Y8Au3Te4Se [R-3m] by r2SCAN+rVV10 → bulk resistivity times mean free path along the axis where the product is largest 35.6 ×10⁻¹⁶ Ω m²